compound, space group, functional, calculated widest gap near the Fermi level [eV], calculated gap between filled and empty levels [eV]
rhombohedral ordered MgSn0.5Ge0.5O3, R3, PBE0@PBE, 5.628, 5.628